Calculated properties

At the rVV10 level, Ag substituting for Zr in ZrS3 (P21/m) (12.5% Ag) shows a net spin moment of the cell of 0.954 μB and a largest spin moment on one atom of 0.150 μB. At the HSE level, the (001) face of InPtSr (P2<sub>1</sub>3, #198) (slab thickness = 14.0 Å) shows a density of states within about 0.2 eV of the Fermi level of 0.410 states/eV per atom. According to LDA, the (100) face of Cd<sub>2</sub>InNaS<sub>4</sub> (I-42m, #121) (slab thickness = 9.0 Å) has an ionization energy of 5.66 eV. At the HSE level, the (100) face of Co<sub>2</sub>CuTi<sub>2</sub> (P4/mbm, #127) (slab thickness = 10.0 Å) shows a density of states within about 0.2 eV of the Fermi level of 0.540 states/eV per atom. According to WC, a (110)-oriented film of CoFe (approx. thickness 8 Å, Pt instead of the outermost Fe) has a net magnetic moment of 1.63 μB/atom. According to r²SCAN, InB4Sb5 (Imm2) has a lattice constant a of 3.834 Å, a lattice constant b of 19.64 Å, a lattice constant c of 5.524 Å, a density of 6.123 g/cm³, a mean distance to the nearest neighbour of 2.340 Å and a shortest distance between two atoms of 2.281 Å. According to v2-sregTM, a (110)-oriented film of CrGaIrRu (around 10 Å in thickness) (remark: not the ground state) has a calculated band gap of 0.00 eV. According to HSE, an iridium substitutional on ruthenium in MgRu<sub>2</sub>Sc<sub>3</sub> (P4/mmm, #123) (1-in-8 replacement) has a density of states within about 0.4 eV of the Fermi level of 0.418 states/eV per atom. At the HISS level, the (311) face of Cu3Au-type MnNi<sub>3</sub> (slab thickness = 6.3 Å) shows a density of states within about 0.2 eV of the Fermi level of 0.231 states/eV per atom, a spin polarisation near the Fermi level of 1.19 % and a largest spin moment on one atom of 4.319 μB. At the HSE12 level, Au<sub>2</sub>SnSr<sub>3</sub> (P4/mmm, #123) shows a calculated band gap of 0.00 eV. At the LDA level, the neutral lithium interstitial in Pb<sub>4</sub>S<sub>5</sub>Se<sub>2</sub>Sn<sub>3</sub> (Cm, #8) (relative to the pure elements, supercell of 42 atoms) (remark: doubtful: it includes the strain energy of another functional's geometry) shows a formation energy of -0.69 eV. According to GGA-PBEsol, a ruthenium substitutional on copper in Cu<sub>4</sub>IrNb (F-43m, #216) (1-in-16 replacement) has a density of states within about 0.4 eV of the Fermi level of 0.469 states/eV per atom. At the r²SCAN+rVV10 level, the (10-10) face of BaLa<sub>2</sub>Se<sub>3</sub> (P-3m1, #164) (slab thickness = 7.5 Å) shows a density of states within about 0.2 eV of the Fermi level of 0.911 states/eV per atom. According to HSE, In<sub>2</sub>NiPdSr<sub>2</sub> (Pmn2<sub>1</sub>, #31) has a density of states within about 0.4 eV of the Fermi level of 0.424 states/eV per atom. At the HSE level, a silicon substitutional on antimony in Mg<sub>2</sub>NiRhSb<sub>2</sub> (C2/c, #15) (1-in-8 replacement) shows a substitution energy of 0.26 eV. At the LDA level, the (010) face of AgS<sub>2</sub>Sb (P2/c, #13) (slab thickness = 11.4 Å) shows an ionization energy of 4.83 eV.